{"compound": "Co1 I1 Te1", "system": "two-dimensional (2D) nanosheet", "method": "r2SCAN", "a [Å]": 3.778, "b-axis length [Å]": 5.060, "thickness t measured between outermost atomic centres [Å]": 5.882}
{"compound": "IrAu2Zn5", "space_group": "C2/m", "method": "r2SCAN", "a [Å]": 5.681, "b-axis length [Å]": 5.681, "cell length c [Å]": 7.799}
{"compound": "Co7 Ge6 Ti4", "space_group": "Im-3m, No. 229", "system": "arsenic substitutional on cobalt (6-fold site), sublattice concentration 1/14", "method": "PBEsol", "a [Å]": 7.658, "average of the 6 shortest interatomic distances from the doping site [Å]": 2.517, "relative change in mean atomic volume [%]": 3.960}
{"compound": "Co3 Ru3 Ti1 W1", "space_group": "P4mm, No. 99", "system": "molybdenum substitutional on titanium, sublattice concentration 1/4", "method": "r2SCAN", "a [Å]": 3.702, "cell length c [Å]": 7.405, "average of the 12 shortest interatomic distances from the doping site [Å]": 2.644, "relative change in mean atomic volume [%]": 0.046}